Computed values

With DFT (PBEsol), we obtain for YRhPO [P4/nmm] a ΔEf of -2.13 eV per atom.

With r2SCAN meta-GGA, we obtain for cubic Nb₆InSn [Pm3̄] an a-axis length of 5.306 angstrom, a density of 8.791 g/cm³, an average nearest-neighbor distance of 2.705 angstrom, a shortest Sn nearest-neighbour distance of 2.958 angstrom and a longest Sn bond length in the first coordination shell of 2.958 angstrom.

Calculations on orthorhombic InBNP [Pmc2₁] with DFT (PBEsol) yield a mean atomic volume of 13.6 Å³ per atom.

With rMGGAC, we obtain for tetragonal NaTl₂NbSe₄ [I4̄2m] a directionally averaged hole effective mass (harmonic mean) of 0.553 m₀.